With optPBE-vdW, we obtain for calcium gold arsenide (CaAuAs) in P-6m2 a single-crystal elastic constant C13 of 20.00 GPa, a single-crystal elastic constant C33 of 80.89 GPa, a single-crystal elastic constant C44 of 15.04 GPa, a ν<sub>VRH</sub> of 0.335, a longitudinal sound velocity v<sub>l</sub> (polycrystalline) of 3.499 km s⁻¹ and a transverse sound velocity v<sub>t</sub> of the polycrystalline aggregate of 1.743 km s⁻¹.

With Stillinger-Weber (force field), we obtain for Cd5ZnSeS3Te2 in Cm (-2% biaxial strain in the (010) plane) a V/N of 26.6 A^3/atom.

With mBEEF, we obtain for CGeSi<sub>4</sub> in Cm a DOS near E<sub>F</sub> (about ±0.2 eV) of 0.035 states/eV per atom.

With PET-OMAD-S (machine-learned potential), we obtain for zirconium tin copper nitride (ZrSn<sub>2</sub>CuN) in P4/mmm a formation energy of 0.04 eV/atom.

Calculations on cadmium tin selenide (Cd<sub>2</sub>SnSe<sub>4</sub>) in I-42m with DFT-LDA yield a formation energy of -0.42 eV/atom.

Calculations on SrPtWO6 in P312 with TASK (remark: doubtful) yield an electron effective mass m* of 2.71 m0.

Calculations on Ge<sub>3</sub>O<sub>8</sub>Sn in Pmmm with TASK yield a calculated band gap E<sub>g</sub> of 2.77 eV.

With r2SCAN meta-GGA, we obtain for BaSrAg2Te2F2 in P4mm a lowest ω<sub>opt</sub>(Γ) (< 0 if imaginary) of 42.77 cm-1, an average ε<sub>∞</sub> of 5.700 and a n<sub>avg</sub> (long-wavelength limit, mean over directions) of 2.388.